Formula, Symmetry, Theory, Remark, RPBE energy barrier for H₂O dissociation from the molecularly adsorbed state [eV], DFT-RPBE transition state energy for dissociative chemisorption of H₂O [eV], RPBE energy of H₂O fragments coadsorbed on neighboring sites [eV]
(010)-oriented triclinic Zn₈FeGa₃O₉N₃ surface, P1, RPBE, "on the FeGaON side of (010), O next to Ga, H to N", 0.09, -0.46, -1.00